Simulation summary

1. Al3InAs2Sb2 [Fmm2]: LDA volume 26.6 Å³/atom
2. Ga2PSb, (11-20) film, about 8 Å thick, with As for the outermost Sb: PBEsol electron affinity 3.88 eV
3. rhombohedral In2S3 [R-3m], free-standing 2D crystal, 3 layers: PBE+D3(BJ) cleavage energy 0.35 J/m2
4. hexagonal La2Sn3Zn6 [P-62m]: r2SCAN formation energy -0.41 eV/atom
5. monoclinic ordered SnSe0.75S1.25 [Cm]: PBE+D3(BJ) volume 23.7 Å³/atom
6. ZnP2O6 [C2/c], (001) surface, 7.1 Å film: PBE electron affinity 4.91 eV
7. orthorhombic CoGe6NiRu [Imm2]: PBEsol computed band gap 0.00 eV
8. PbCdSeTe [R3m], (11-20) surface, 6.4 Å film: PBEsol surface energy 0.30 J/m2